Calculated properties

Task: estimate the rev-vdW-DF2 result for HCl adsorbed on Si-terminated CoSi2(111) precovered with 5.4 N per nm² (1.12 nm² cell) (remark: this method missed its lab check on clean surfaces; the surface itself rearranges; the layer rearranges into a lower form than its reference; an adsorbed state may be short-lived; only a state on top of the layer, and a chemisorbed one may have been missed; may include a further rebuilding of the surface; the layer is metastable).
Answer: surface binding energy of the adsorbate, E_b (negative if bound) -0.23 eV

Q: What does optB88-vdW//rev-vdW-DF2 give for SiH2Cl2 adsorbed on Si-terminated TaSi2(10-12) precovered with 15.7 F per nm² (1.53 nm² cell) (remark: the same calculation in rev-vdW-DF2 missed its lab check on clean surfaces; the surface itself rearranges; the layer rearranges into a lower form than its reference; it may split as it lands; the search may have missed a lower arrangement of the layer; may include a further rebuilding of the surface)?
A: The surface binding energy of the adsorbate, E_b (negative if bound) is -0.48 eV.

Q: What does optB88-vdW//rev-vdW-DF2 give for CH2CF2/Rh(100) (remark: the same calculation in rev-vdW-DF2 missed its lab check)?
A: The surface binding energy of the adsorbate, E_b (negative if bound) is -1.41 eV and the E_f [CH4(g)/HF(g)/H2(g) reference] is 2.26 eV.

Q: What does ωB97M-V//r2SCAN+rVV10 give for SiMe3Cl adsorbed on GaN(10-10), with one NH2 on each top Ga and one H on each top N (coverage 1.01 per nm², intact) (remark: not checked against measurements)?
A: The adsorption energy, negative when adsorption is favourable is -0.48 eV.